Task: estimate the DFT (r2SCAN) result for La3GaSn6 [Cmmm].
Answer: average Bader volume of La 23.6 Å3, average Bader volume of Ga 22.9 Å3 and average Bader volume of Sn 31.4 Å3

Task: estimate the DFT (r2SCAN) result for HgTeF6 [P-31c].
Answer: volume per atom 16.8 Å^3/atom

Task: estimate the DFT (r2SCAN) result for HfNbRu2 [Fm-3m].
Answer: DOS at EF with SOC 0.77 per eV per atom and cohesion energy calculated with SO coupling 6.68 eV/atom

Task: estimate the DFT (r2SCAN) result for V6Zn2C [P-62m].
Answer: stiffness coefficient c11 255 GPa, stiffness coefficient c12 142 GPa, stiffness coefficient c13 115 GPa, stiffness coefficient c33 348 GPa and stiffness coefficient c44 115 GPa

Q: What does r2SCAN+rVV10 give for InSnO2F [P4mm]?
A: The me* (∥ ab) is 0.47 m₀ and the me* along c is 0.35 m₀.

Task: estimate the DFT (r2SCAN) result for PdAu3F9 [Cc].
Answer: shortest Pd–F bond length 1.89 Å and shortest Au–F bond length 1.92 Å

Task: estimate the DFT (r2SCAN) result for potassium hexanitroruthenate(II) (K4Ru(NO2)6) [R-3].
Answer: mh* (ab plane) 43 m₀

Task: estimate the r2SCAN+rVV10 result for NaTl2InI6 [R3].
Answer: 6s-projected electron count per Tl site in the occupied bands 2.0, DOS-weighted average of E − E_VBM over occupied Tl 6s states -3.82 eV, 6p-projected electron count per Tl site in the occupied bands 0.9, 5s-projected electron count per In site in the occupied bands 1.0, DOS-weighted average of E − E_VBM over occupied In 5s states -5.69 eV and 5p-projected electron count per In site in the occupied bands 1.7